Computed values

- adlayer of Cp on Al/Cu-terminated θ-CuAl2(101), 1.41 nm² cell: rev-vdW-DF2 (remark: not checked against measurements; the surface itself rearranges) average formation energy per adsorbate at a coverage of 5.0 nm⁻², relative to gas-phase CH4 and H2 5.86 eV
- (Ca, Zr)-codoped w-AlN with Ca on 16.7% and Zr on 16.7% of cation sites, (0001) film at -3% biaxial strain, one quasi-random Al32Ca8Zr8N48 cell, uniform polarization reversal through the layered hexagonal structure: r2SCAN (remark: not checked against measurements; the saddle didn't fully converge) energy barrier to polarisation reversal, ΔE_b 440.6 meV per formula unit
- SiO2 on Si0.5Ge0.5(001) biaxially strained to the Si lattice constant, Si atom (bonded to 4 O at 1.53 to 1.69 Å; 1.5 Å from the defect's centre; 4.0 Å into the amorphous SiO2 from the interface) at an O dangling bond (backed by one Si) (charge -1; 5.5 Å into the amorphous SiO2 from the interface) in a stack: r2SCAN ΔSCF on HSE06 geometries (remark: atoms' shifts narrowly missed their lab check; one small model of the interface; the alloy is an ordered stand-in; the frozen core made Si's shifts 12% too large in test molecules; includes this model's interface dipole) Si 2p core-level shift relative to the mean binding energy inside defect-free Si0.5Ge0.5 1.18 eV
- Si-C bond cleavage of the SiF3-CH2Cl cluster by F⁻ in aqueous solution (pristine or plasma-exposed low-k film model), 3 further explicit waters, etchant at 1 mol/L, associative path: PBE0-D3(BJ)/SMD//B3LYP-D4 (remark: this method missed its lab check) activation free energy at 25 °C (largest rise from the reactants or any earlier minimum) 111.5 kJ/mol, base-10 logarithm of the per-bond Eyring rate in s⁻¹ at 25 °C and an etchant concentration of 1 mol L⁻¹ -6.7